First-principles data

compound, space group, case, theory, remark, result
VZnGa, P63/mmc, at 1.5 GPa, PBEsol+D3(BJ)-ATM, -, volume 13.2 Å³ per atom
BaSr2MgAs2O, I4mm, -, r2SCAN meta-GGA, -, mean electron mass 0.18 electron masses
Ta2Mo4C3, C2/m, C2/m order with 50% unlike pairs, N12, doubtful: it includes the strain energy of another functional's geometry, energy of formation -0.36 eV per atom
β-Nb2C, P-31m, +2.25% shear strain between [11-20] and [1-100], MS2, -, density of states within about 0.2 eV of the Fermi level 0.421 states/eV per atom
Ca2Zn2GeSn, P-6m2, -, PET-OMat-S (machine-learned potential), -, lowest optical phonon at the zone centre (negative if imaginary) -63.23 cm⁻¹
MgHg3Se2Te2, Cmm2, -, HSE06 hybrid DFT, -, computed band gap 0.68 eV
C12H24N2Te2, P-1, -, TASK, -, computed smallest direct gap 1.469 eV
BaCdPCl, R3m, -, TM, -, energy of formation -1.19 eV per atom